formula; case; method; remark; Δr_max(O) from the ideal site [Å]
rutile TiO₂ codoped with 1 Gd_Ti and 1 Ta_Ti per 8 f.u.; lowest-energy configuration found, zero stress, space group P1; r²SCAN+rVV10; not checked against measurements; 0.35
anatase-type TiO₂ with Ti-site co-doping by 1 La and 1 Ta per 8 formula units; lowest-energy configuration found, zero stress, space group P1; r²SCAN+rVV10; not checked against measurements; 0.78
perovskite (SrTiO₃)_8 containing 3 substitutional Zr at Ti positions; single stress-free SQS cell, P1; r²SCAN+rVV10; not checked against measurements; 0.51
rutile TiO₂ codoped with 2 Ga_Ti and 1 W_Ti per 8 f.u.; lowest-energy configuration found, zero stress, space group C2; r²SCAN+rVV10; not checked against measurements; 0.05
rutile TiO₂ codoped with 2 In_Ti and 1 Mo_Ti per 8 f.u.; energetically preferred among the configurations studied, mechanically free, space group No. 44 (Imm2); r²SCAN+rVV10; not checked against measurements; 0.20
rutile TiO₂ codoped with 1 Al_Ti and 1 P_Ti per 8 f.u.; lowest-energy configuration found, zero stress, space group P1; r²SCAN+rVV10; not checked against measurements; 0.48
rutile TiO₂ codoped with 1 Al_Ti and 1 Ta_Ti per 8 f.u.; film orientation: (001), biaxial strain: -2%, space group: Cm, configuration: lowest in energy found; r²SCAN+rVV10; not checked against measurements; 0.06
anatase-type TiO₂ with Ti-site co-doping by 1 Y and 1 Ta per 16 formula units; lowest-energy configuration found, zero stress, space group P1; r²SCAN+rVV10; not checked against measurements; 0.25
anatase-type TiO₂ with Ti-site co-doping by 2 In and 2 Ta per 8 formula units; most stable of the configurations tested, unstressed P-1 structure; r²SCAN+rVV10; not checked against measurements; 0.26
perovskite (SrTiO₃)_8 cell with La occupying 2 of the Sr positions and 1 more left vacant; most stable of the configurations tested, unstressed P-4m2 structure; r²SCAN+rVV10; not checked against measurements; 0.24
perovskite (SrTiO₃)_4 containing 1 substitutional Hf at Ti positions; (001) layer biaxially strained by 0%, P1 space group; r²SCAN+rVV10; "not checked against measurements; for one orientation of the dopants"; 0.35
anatase TiO2 with 1 La for Ti and 1 V for Ti in 8 formula units; lowest arrangement found, stress-free, space group Cm; r²SCAN+rVV10; "not checked against measurements; functionals give different space groups"; 0.67
perovskite (SrTiO₃)_8 containing 4 substitutional Ca at Sr positions; one quasi-random cell, (001) film at +3% biaxial strain, space group Pm; r²SCAN+rVV10; "not checked against measurements; for one orientation of the dopants"; 0.43
perovskite (SrTiO₃)_8 containing 3 substitutional Ba at Sr positions; one SQS realization, zero-stress geometry, s.g. Cm; r²SCAN+rVV10; not checked against measurements; 0.07
anatase TiO2 with 1 Bi for Ti and 1 Ta for Ti in 8 formula units; lowest arrangement found, stress-free, space group P1; r²SCAN+rVV10; not checked against measurements; 0.70
perovskite (SrHfO₃)_8 containing 1 substitutional Si at Hf positions; fully relaxed, space group R-3; r²SCAN+rVV10; not checked against measurements; 0.50
perovskite SrHfO3 with 2 Nb for Hf and 1 Sr vacancy in 8 formula units; lowest arrangement found, stress-free, space group P1; r²SCAN+rVV10; not checked against measurements; 0.45
perovskite (SrTiO₃)_4 containing 1 substitutional Zr at Ti positions; pseudomorphic (001) film on SrRuO₃, P4 symmetry; r²SCAN+rVV10; "not checked against measurements; functionals give different space groups; for one orientation of the dopants"; 0.41
perovskite superlattice with SrTiO₃ and SrSnO₃ layered parallel to the (111) plane; alternating 3 and 1 cation layers, stress-free, space group C2/m; r²SCAN+rVV10; not checked against measurements; 0.27
rutile TiO₂ codoped with 1 Y_Ti and 1 P_Ti per 8 f.u.; lowest-energy configuration found, zero stress, space group P1; r²SCAN+rVV10; not checked against measurements; 0.62
perovskite (SrTiO₃)_4 containing 1 substitutional Ba at Sr positions; film orientation: (111), biaxial strain: +2%, SG: Pm; r²SCAN+rVV10; "not checked against measurements; for one orientation of the dopants"; 0.04
rutile TiO₂ codoped with 1 Mg_Ti and 2 Sb_Ti per 8 f.u.; energetically preferred among the configurations studied, mechanically free, space group No. 44 (Imm2); r²SCAN+rVV10; not checked against measurements; 0.09
perovskite (SrTiO₃)_8 containing 5 substitutional Hf at Ti positions; single stress-free SQS cell, P1; r²SCAN+rVV10; not checked against measurements; 0.51
perovskite SrTiO₃ with 1 Mg substituting for Ti and 1 O vacancy per 8 formula units; lowest-energy configuration found, zero stress, space group P1; r²SCAN+rVV10; "not checked against measurements; its symmetry isn't settled"; 0.23